DFT results

At the r2SCAN+rVV10 level, rhombohedral Ba2SeS [R-3m] shows a mean Bader basin volume (Ba) of 28.1 Å³, a mean Bader basin volume (Se) of 42.7 Å³ and a mean Bader basin volume (S) of 38.3 Å³.
At the r2SCAN+rVV10 level, tetragonal Cs3Au2Br7 [I4/mmm] shows a mean Bader basin volume (Cs) of 37.8 Å³, a mean Bader basin volume (Au) of 19.8 Å³ and a mean Bader basin volume (Br) of 34.9 Å³.
According to r2SCAN meta-GGA, rhombohedral PdPtAu2 [R3m] has a mean Bader basin volume (Pd) of 15.4 Å³, a mean Bader basin volume (Pt) of 16.7 Å³ and a mean Bader basin volume (Au) of 16.5 Å³.
At the r2SCAN meta-GGA level, monoclinic Ca3Ag2Ga4 [C2/m] shows a mean Bader basin volume (Ca) of 14.1 Å³, a mean Bader basin volume (Ag) of 27.3 Å³ and a mean Bader basin volume (Ga) of 24.6 Å³.
At the r2SCAN meta-GGA level, LaAs2P3 [P21/m] shows a mean Bader basin volume (La) of 22.0 Å³, a mean Bader basin volume (As) of 25.4 Å³ and a mean Bader basin volume (P) of 20.7 Å³.
According to r2SCAN+rVV10, rhombohedral K4Ce3InSe8 [R-3m] has a mean Bader basin volume (K) of 21.6 Å³, a mean Bader basin volume (Ce) of 21.2 Å³, a mean Bader basin volume (In) of 18.6 Å³ and a mean Bader basin volume (Se) of 39.2 Å³.
According to r2SCAN meta-GGA, cubic Ba4AgSb3O12 [Im-3m] has a mean Bader basin volume (Ag) of 14.8 Å³, a mean Bader basin volume (Ba) of 22.4 Å³, a mean Bader basin volume (Sb) of 9.3 Å³ and a mean Bader basin volume (O) of 13.3 Å³.
At the r2SCAN meta-GGA level, orthorhombic Sc2Ni3Zn4 [Fmmm] shows a mean Bader basin volume (Sc) of 11.1 Å³, a mean Bader basin volume (Ni) of 13.9 Å³ and a mean Bader basin volume (Zn) of 16.2 Å³.
At the r2SCAN+U level, cubic Mg31NiO32 [Pm-3m] shows a mean Bader basin volume (Mg) of 4.4 Å³, a mean Bader basin volume (Ni) of 8.7 Å³ and a mean Bader basin volume (O) of 14.0 Å³.
According to r2SCAN meta-GGA, tetragonal MnNi5Se [P4/mmm] has a mean Bader basin volume (Mn) of 10.2 Å³, a mean Bader basin volume (Ni) of 11.8 Å³ and a mean Bader basin volume (Se) of 17.3 Å³.
At the r2SCAN meta-GGA level, monoclinic Hf4ZrMo [C2/m] shows a mean Bader basin volume (Hf) of 20.7 Å³, a mean Bader basin volume (Zr) of 20.7 Å³ and a mean Bader basin volume (Mo) of 24.3 Å³.
According to r2SCAN meta-GGA, orthorhombic Y5Cr2C7 [Cmmm] has a mean Bader basin volume (Y) of 14.4 Å³, a mean Bader basin volume (Cr) of 12.3 Å³ and a mean Bader basin volume (C) of 14.5 Å³.
At the r2SCAN+rVV10 level, triclinic C36H20F4N10O8 [P-1] shows a mean Bader basin volume (C) of 9.7 Å³, a mean Bader basin volume (H) of 5.2 Å³, a mean Bader basin volume (O) of 16.2 Å³, a mean Bader basin volume (N) of 13.3 Å³ and a mean Bader basin volume (F) of 15.5 Å³.
At the r2SCAN meta-GGA level, tetragonal Hf4VN4 [I4/m] shows a mean Bader basin volume (Hf) of 12.5 Å³, a mean Bader basin volume (V) of 13.8 Å³ and a mean Bader basin volume (N) of 11.7 Å³.
At the r2SCAN meta-GGA level, LaPtAl4 [Cmcm] shows a mean Bader basin volume (La) of 22.3 Å³, a mean Bader basin volume (Pt) of 36.1 Å³ and a mean Bader basin volume (Al) of 14.7 Å³.
According to r2SCAN meta-GGA, hexagonal SrZn2Ga3 [P6/mmm] has a mean Bader basin volume (Sr) of 19.6 Å³, a mean Bader basin volume (Zn) of 17.0 Å³ and a mean Bader basin volume (Ga) of 21.2 Å³.
According to r2SCAN+rVV10, Fr2Te2Se3 [C2/m] has a mean Bader basin volume (Fr) of 43.9 Å³, a mean Bader basin volume (Te) of 35.4 Å³ and a mean Bader basin volume (Se) of 35.1 Å³.
According to r2SCAN meta-GGA, CaMn4Ge6 [I-42m] has a mean Bader basin volume (Ca) of 13.8 Å³, a mean Bader basin volume (Mn) of 12.6 Å³ and a mean Bader basin volume (Ge) of 21.4 Å³.
At the r2SCAN+rVV10 level, rock-salt EuS [Fm-3m] shows a mean Bader basin volume (Eu) of 19.6 Å³ and a mean Bader basin volume (S) of 30.1 Å³.
At the r2SCAN meta-GGA level, YPd2In7 [I4/mmm] shows a mean Bader basin volume (Y) of 16.9 Å³, a mean Bader basin volume (Pd) of 21.8 Å³ and a mean Bader basin volume (In) of 23.9 Å³.
At the r2SCAN meta-GGA level, monoclinic Mg2Pt2In [C2/c] shows a mean Bader basin volume (Mg) of 6.2 Å³, a mean Bader basin volume (Pt) of 29.4 Å³ and a mean Bader basin volume (In) of 21.5 Å³.
According to r2SCAN meta-GGA, monoclinic Na4LiOsO6 [C2/m] has a mean Bader basin volume (Na) of 7.7 Å³, a mean Bader basin volume (Li) of 3.5 Å³, a mean Bader basin volume (Os) of 9.5 Å³ and a mean Bader basin volume (O) of 15.3 Å³.
At the r2SCAN meta-GGA level, monoclinic K2NiIO6 [C2/m] shows a mean Bader basin volume (K) of 20.1 Å³, a mean Bader basin volume (Ni) of 8.3 Å³, a mean Bader basin volume (I) of 8.9 Å³ and a mean Bader basin volume (O) of 16.1 Å³.
At the r2SCAN meta-GGA level, SrCaLa2In4 [R-3m] shows a mean Bader basin volume (Sr) of 20.5 Å³, a mean Bader basin volume (Ca) of 15.8 Å³, a mean Bader basin volume (La) of 27.1 Å³ and a mean Bader basin volume (In) of 39.3 Å³.